Computed values

Within r²SCAN with HSE06 band edges, the point defect V_Sr in monoclinic SrCa₃Hf₄O₁₂ (Pm) (growth conditions most conducive to defect formation) (remark: further charges may be stable) is found to have an E_f(q = -2, E_F = E_VBM) of 6.09 eV. Within HSE, the point defect V_Cd in rhombohedral CdGaSbS (R3m) is found to have a transition level ε(0/-) measured from the VBM of 0.03 eV, a transition level ε(0/-) measured down from the CBM of 0.88 eV, a transition level ε(-/2-) measured from the VBM of 0.12 eV and a transition level ε(-/2-) measured down from the CBM of 0.79 eV.